Calculated properties

| compound | system | functional | remark | ε(0/-1) − E_VBM, a-Y2O3 [eV] |
|---|---|---|---|---|
| interstitial H near the interface of amorphous Y2O3 on amorphous SiO2 | 2.0 Å into the amorphous SiO2 from interface 1, bonded to 1 O at charge +1, bonded to 1 Si at charge -1 | r²SCAN | one site in one model; a metastable level in HSE06; includes a wider rearrangement of the stack; the H stays a proton, with its electrons on the stack's own atoms; not converged with the cell's size; the same calculation in HSE06 missed its lab check | 0.63 |